{"formula": "Zr2Hf3S5Se5", "sg": "Cm, no. 8", "case": "nanosheet, 2 ML", "xc": "rev-vdW-DF2", "remark": "doubtful", "electron effective mass m* [m_e]": 0.38}
{"formula": "In2Al3LiS4Se4", "sg": "P-4, no. 81", "xc": "r2SCAN", "electron effective mass m* [m_e]": 0.26}
{"formula": "AgCuIn2Te4", "sg": "I-42m", "xc": "r2SCAN", "remark": "doubtful: the gap is so narrow that the bands may be inverted", "electron effective mass m* [m_e]": 0.03}
{"formula": "Ba5SrS5O", "sg": "Cm", "xc": "PBEsol", "remark": "doubtful", "electron effective mass m* [m_e]": 0.48}